Computed values

| crystal | symmetry | system | functional | remark | result |
|---|---|---|---|---|---|
| Ti₂Sc₂O₇ | C2/m | same cell size and shape as Sc₂Si₂O₇ | r2SCAN meta-GGA | - | mean NN distance 1.819 Å; avg. NN distance at the Ti site (4 neighbors) 1.783 Å |
| LaSc3N4 | P4/mmm | on the lattice of YSc3N4 | GGA-PBEsol | - | mean NN distance 2.156 Å; avg. NN distance at the La site (6 neighbors) 2.348 Å |
| Ga₂Cu₂S₅ | P3̄m1 | same cell size and shape as Mn₂Ga₂S₅ | r2SCAN+rVV10 | - | mean NN distance 2.324 Å; avg. NN distance at the Cu site (6 neighbors) 2.473 Å |
| MgCaSrS₃ | C2/c | same cell size and shape as SrCaMgSe₃ | HSE06 hybrid DFT | - | mean NN distance 2.781 Å; avg. NN distance at the S site (6 neighbors) 2.961 Å |
| GaAl₃S₄Te₂ | Cm | - | r2SCAN meta-GGA | doubtful: two programs disagree under PBEsol | mean NN distance 2.340 Å |
| Nb4Rh4Sn3Sb | P-43m | on the lattice of Nb4Rh4Bi3Sb | r2SCAN meta-GGA | - | mean NN distance 2.712 Å; avg. NN distance at the Sn site (4 neighbors) 2.731 Å |
| KTlI2 | R3m | on the lattice of RbTlI2 | r2SCAN meta-GGA | - | mean NN distance 3.603 Å; avg. NN distance at the K site (6 neighbors) 3.648 Å |
| ZnPdLa₂As₂O₂ | P4̄m2 | (110) plane strained biaxially by +2.4%, remaining dimensions unchanged | r2SCAN meta-GGA | - | mean NN distance 2.482 Å; shortest center-to-vertex distance in the As coordination polyhedron 2.561 Å; longest center-to-vertex distance in the As coordination polyhedron 2.561 Å |
| Rh₂Sc₃ | P3̄m1 | same cell size and shape as Sc₃Pt₂ | r2SCAN meta-GGA | - | mean NN distance 2.793 Å; avg. NN distance at the Rh site (11 neighbors) 2.911 Å |
| SiC | P42/mnm | -3% uniaxial strain along [100], other dimensions held | r2SCAN meta-GGA | - | mean NN distance 1.845 Å; shortest center-to-vertex distance in the C coordination polyhedron 1.845 Å; longest center-to-vertex distance in the C coordination polyhedron 1.890 Å |
| orthorhombic beryllium silicon nitride | Pna2₁ | (001) plane strained biaxially by +1.6%, remaining dimensions unchanged | r2SCAN meta-GGA | - | mean NN distance 1.758 Å; shortest center-to-vertex distance in the Be coordination polyhedron 1.778 Å; longest center-to-vertex distance in the Be coordination polyhedron 1.811 Å |
| Co₂MnMg | P4/mmm | (001) plane strained biaxially by -2.25%, remaining dimensions unchanged | r2SCAN meta-GGA | - | mean NN distance 2.441 Å; shortest center-to-vertex distance in the Co coordination polyhedron 2.380 Å; longest center-to-vertex distance in the Co coordination polyhedron 2.799 Å |
| Cd₂Ti₃ | R3̄m | same cell size and shape as Ti₃Al₂ | r2SCAN meta-GGA | - | mean NN distance 2.751 Å; avg. NN distance at the Cd site (14 neighbors) 2.965 Å |
| Sn₃Si₂Ge | Imm2 | (001) plane strained biaxially by -1.5%, remaining dimensions unchanged | HSE06 hybrid DFT | - | mean NN distance 2.487 Å; shortest center-to-vertex distance in the Si coordination polyhedron 2.385 Å; longest center-to-vertex distance in the Si coordination polyhedron 2.582 Å |
| MgHgO2 | R-3m | - | HSE06 hybrid DFT | doubtful: two programs disagree under PBEsol | mean NN distance 2.017 Å |
| ordered As₂Se₁.₅Te₁.₅ | Cm | (100) plane strained biaxially by -3%, remaining dimensions unchanged | r2SCAN+D3(BJ) | - | mean NN distance 2.680 Å; shortest center-to-vertex distance in the Se coordination polyhedron 2.524 Å; longest center-to-vertex distance in the Se coordination polyhedron 2.874 Å |
| orthorhombic antimony selenide | - | (100) plane strained biaxially by -3%, remaining dimensions unchanged | HSE06+D3 | - | mean NN distance 2.631 Å; shortest center-to-vertex distance in the Se coordination polyhedron 2.594 Å; longest center-to-vertex distance in the Se coordination polyhedron 2.745 Å |
| BaSbO₃ | R3̄ | (112̄0) plane strained biaxially by -2.25%, remaining dimensions unchanged | HSE06 hybrid DFT | - | mean NN distance 2.151 Å; shortest center-to-vertex distance in the O coordination polyhedron 1.976 Å; longest center-to-vertex distance in the O coordination polyhedron 2.221 Å |
| T′-lanthanum cuprate | - | (001) plane strained biaxially by +2%, remaining dimensions unchanged | r2SCAN meta-GGA | - | mean NN distance 2.243 Å; shortest center-to-vertex distance in the Cu coordination polyhedron 2.036 Å; longest center-to-vertex distance in the Cu coordination polyhedron 2.036 Å |
| TlZnCsF₄ | I4mm | under uniaxial strain of +3% in the [001] direction, other dimensions fixed | r2SCAN meta-GGA | - | mean NN distance 2.264 Å; shortest center-to-vertex distance in the Tl coordination polyhedron 2.779 Å; longest center-to-vertex distance in the Tl coordination polyhedron 2.957 Å |
| rock-salt CdS | Fm-3m | +1% uniaxial strain along [110], other dimensions held | r2SCAN meta-GGA | - | mean NN distance 2.730 Å; shortest center-to-vertex distance in the S coordination polyhedron 2.730 Å; longest center-to-vertex distance in the S coordination polyhedron 2.744 Å |
| Al₂GaAs₃ | I4̄m2 | under uniaxial strain of +2% in the [001] direction, other dimensions fixed | r2SCAN meta-GGA | - | mean NN distance 2.472 Å; shortest center-to-vertex distance in the Ga coordination polyhedron 2.475 Å; longest center-to-vertex distance in the Ga coordination polyhedron 2.475 Å |
| InAlPdBa | R3m | same cell size and shape as BaPdZnIn | r2SCAN meta-GGA | - | mean NN distance 2.891 Å; avg. NN distance at the Al site (6 neighbors) 2.727 Å |
| beta-cristobalite silica | I4̄2d | under +3.6% shear between [110] and [001] | r2SCAN meta-GGA | - | mean NN distance 1.612 Å; shortest center-to-vertex distance in the O coordination polyhedron 1.612 Å; longest center-to-vertex distance in the O coordination polyhedron 1.614 Å |